{"compound": "dissociative attachment (e + OsS → Os⁻ + S, gas phase)", "method": "r2SCAN-D4//ωB97X-D3(BJ)", "remark": "not checked against measurements; includes a large, rough spin-orbit shift", "thermochemical threshold energy at 0 K [eV]": 3.14}
{"compound": "gas-phase dissociative ionization e⁻ + ZrCpBr → ZrBr + Cp⁺ + 2 e⁻", "method": "ωB97M-V//ωB97X-D3(BJ)", "remark": "not checked against measurements; a ground state's spin is unsure", "thermochemical threshold energy at 0 K [eV]": 13.33}
{"compound": "gas-phase reaction e + ZrCl₄(PH₃) → PH₃⁺ + ZrCl₄ + 2e", "method": "ωB97M-V//ωB97X-D3(BJ)", "remark": "not checked against measurements", "thermochemical threshold energy at 0 K [eV]": 10.22}
{"compound": "dissociative electron capture by gaseous MoOCl(NH₂) to form the MoOCl⁻ anion and neutral NH₂", "method": "PBE0-D3(BJ)//ωB97X-D3(BJ)", "remark": "not checked against measurements; a ground state's spin is unsure", "thermochemical threshold energy at 0 K [eV]": 2.36}
{"compound": "gas-phase dissociative ionization e⁻ + MgEtCl → MgEt⁺ + Cl + 2 e⁻", "method": "r2SCAN-D4//ωB97X-D3(BJ)", "remark": "not checked against measurements", "thermochemical threshold energy at 0 K [eV]": 11.34}
{"compound": "gas-phase EI fragmentation pathway GeF₃(OH) + e⁻ → GeF₂(OH) + F⁺ + 2e⁻", "method": "PBE0-D3(BJ)//ωB97X-D3(BJ)", "remark": "not checked against measurements", "thermochemical threshold energy at 0 K [eV]": 22.58}
{"compound": "gas-phase dissociative electron attachment e⁻ + SiH3(iPr) → SiH2(iPr) + H⁻", "method": "ωB97M-V//ωB97X-D3(BJ)", "remark": "not checked against measurements", "thermochemical threshold energy at 0 K [eV]": 3.20}
{"compound": "the gas-phase ion-pair formation e⁻ + AlMe2 → AlMe⁺ + CH3⁻ + e⁻", "method": "B2GP-PLYP-D3(BJ)//ωB97X-D3(BJ)", "remark": "not checked against measurements", "thermochemical threshold energy at 0 K [eV]": 9.58}
{"compound": "gas-phase dissociative ionization e⁻ + BH2(OiPr) → BH2 + OiPr⁺ (rearranged) + 2 e⁻", "method": "PBE0-D3(BJ)//ωB97X-D3(BJ)", "remark": "not checked against measurements", "thermochemical threshold energy at 0 K [eV]": 11.53}
{"compound": "dissociative electron ionisation of an isolated NbO(NH₂)₂ molecule into Nb(NH₂)₂⁺, atomic oxygen and 2 outgoing electrons", "method": "r2SCAN-D4//ωB97X-D3(BJ)", "remark": "not checked against measurements", "thermochemical threshold energy at 0 K [eV]": 14.18}
{"compound": "gas-phase dissociative electron attachment e⁻ + CuH(vtms) → Cu(vtms) + H⁻", "system": "vtms: vinyltrimethylsilane", "method": "ωB97M-V//ωB97X-D3(BJ)", "remark": "not checked against measurements", "thermochemical threshold energy at 0 K [eV]": 2.81}
{"compound": "gas-phase dissociative electron attachment e⁻ + HfMeF2 → HfMeF⁻ + F", "method": "ωB97M-V//ωB97X-D3(BJ)", "remark": "not checked against measurements", "thermochemical threshold energy at 0 K [eV]": 6.23}
{"compound": "gas-phase dissociative electron attachment e⁻ + Ti(NMe2)(OH) → Ti(NMe2) + OH⁻", "method": "ωB97M-V//ωB97X-D3(BJ)", "remark": "not checked against measurements; a ground state's spin is unsure", "thermochemical threshold energy at 0 K [eV]": 3.52}
{"compound": "dissociative electron capture by gaseous WO₂S to give WO₂ + S⁻", "method": "r2SCAN-D4//ωB97X-D3(BJ)", "remark": "not checked against measurements", "thermochemical threshold energy at 0 K [eV]": 2.51}
{"compound": "the gas-phase dissociative ionization e⁻ + AlCl(OSiH3) → AlCl⁺ + SiH3O + 2 e⁻", "method": "CCSD(T)//ωB97X-D3(BJ)", "remark": "not checked against measurements", "thermochemical threshold energy at 0 K [eV]": 12.99}
{"compound": "gas-phase dissociative ionization e⁻ + SiH3(NEtMe) → SiH3 + NEtMe⁺ (rearranged) + 2 e⁻", "method": "CCSD(T)//ωB97X-D3(BJ)", "remark": "not checked against measurements", "thermochemical threshold energy at 0 K [eV]": 9.03}